Calculated properties

## Mo2TaTe6 [P-6m2]
rev-vdW-DF2 results
mean atomic volume: 26.8 Å^3/atom